Calculated properties

Q: What does r²SCAN give for Mg₂BeO₃ (space group Cc, no. 9)?
A: The volume is 10 Å³ per atom.

Task: estimate the GGA-PBEsol result for MgHgZn2S4 (space group R3m).
Answer: hole mass (harmonic mean over directions) 0.449 m_e, shear modulus (Hill average) 22.64 GPa, Young's modulus (Hill average) 60.98 GPa, elastic constant C11 97.88 GPa and elastic constant C12 51.78 GPa

Task: estimate the GGA-PBEsol result for TlInSeBr6 (space group I-4).
Answer: calculated band gap 1.4 eV

Task: estimate the GFN1-xTB (tight binding) result for Al₆NP₅ (space group Pmm2, no. 25).
Answer: lowest optical phonon at the zone centre (negative if imaginary) 82.79 cm⁻¹

Q: What does HSE06 give for MgPb₃Sn₂Te₆ (space group C2/m, no. 12) (at p = 4 GPa)?
A: The longest distance from Mg to its first shell of neighbours is 2.987 Å and the change in volume is -7.474 %.

Q: What does GGA-PBEsol give for InGaAl₄P₆ (space group P3m1, no. 156) (under biaxial strain of -3% in the (0001) plane, other dimensions fixed)?
A: The energy relative to the unstrained cell is 25.64 meV/atom and the mean in-plane stress, positive in tension is -6.873 GPa.

Q: What does HSE06 give for 211 MAX phase Hf₂AlC (remark: without LO-TO splitting)?
A: The highest zone-center phonon is 616 cm⁻¹.

Q: What does GGA-PBEsol give for HgSiF6 (space group R-3)?
A: The density is 5.549 g/cm³, the mean distance to the nearest neighbour is 1.779 Å, the lattice constant a is 5.082 Å, the lattice constant c is 13.76 Å and the mean distance from the Si site to its 6 nearest neighbours is 1.703 Å.

Q: What does vdW-DF-C09 give for TaCu2 (space group I4/mmm)?
A: The formation energy is 0.1 eV per atom.

Q: What does PET-OMAD-S (machine-learned potential) give for ZrNbN₂ (space group Pmmn, no. 59)?
A: The lowest optical phonon at the zone centre (negative if imaginary) is -204.1 cm⁻¹.

Q: What does r²SCAN give for ordered NbAs₀.₂₅P₀.₇₅ (space group Pmm2, no. 25) (under biaxial strain of -4.5% in the (001) plane, other dimensions fixed)?
A: The mean distance to the nearest neighbour is 2.473 Å, the shortest distance from P to its first shell of neighbours is 2.465 Å and the longest distance from P to its first shell of neighbours is 2.476 Å.

Q: What does TM give for Sc₃SnC (space group Pm3̄m, no. 221)?
A: The volume is 18 Å³ per atom.